Computed values

## TiW2MoS2Se6 [Pmm2, orthorhombic]
DFT (LDA) results
formation energy: -0.80 eV per atom

## Cs2PdH4 [P4_2/mnm, tetragonal], [001] axis strained uniaxially by +3.6%
hybrid DFT (HSE06) results
calculated band gap: 4.13 eV